Computed values

Sc at the Σ17(410)[001] STGB in fcc Cu (one segregated atom for every 0.79 nm² of boundary) was studied in DFT (r2SCAN) (remark: not checked against measurements), where its surface segregation energy from a substitutional site in bulk Cu, solute at its most stable site on either fracture surface (negative if bound) equals -0.78 eV.